First-principles data

With r2SCAN meta-GGA, we obtain for PbAu₂O₄ (#88) a m_e* of 1.09 m_e. With GGA-PBE, we obtain for ScPO₄ (#82) (remark: doubtful) a m_e* of 5.98 m_e. With GGA-PBE, we obtain for Ca₂ScNbO₆ (#87) (remark: doubtful) a m_e* of 1.00 m_e. Calculations on RbAlO₂ (#227) (+1.5% isotropic strain within the (110) plane) with DFT-LDA yield a m_e* of 0.38 m_e. With GFN1-xTB (tight binding), we obtain for HfSi₅C₆ (#6) a m_e* of 0.66 m_e. Calculations on half-Heusler ZrCoBi with DFT-LDA yield a m_e* of 1.57 m_e. With PBE+D3(BJ), we obtain for RbKH₄N₂ (#6) (-0.75% [100] uniaxial strain) a m_e* of 0.41 m_e. With GLLB-SC, we obtain for MoTeBr (#216) a m_e* of 0.87 m_e. With GGA-PBEsol, we obtain for LaYNb₂O₈ (#3) a m_e* of 1.76 m_e. Calculations on Tl₆SiGeF₁₄ (#65) (pressurized to 1.5 GPa) with GGA-PBEsol yield a m_e* of 0.48 m_e. Calculations on NiSnCl₆ (#146) (with the lattice vectors of NiSnBr₆) with rev-vdW-DF2 yield a m_e* of 7.00 m_e. As measured, unstrained SiC (α, P63mc) has an electron mass of 0.6 m_e (averaged effective mass). With GFN1-xTB (tight binding), we obtain for SiC (#156) (+1% [0001] uniaxial strain) a m_e* of 0.61 m_e.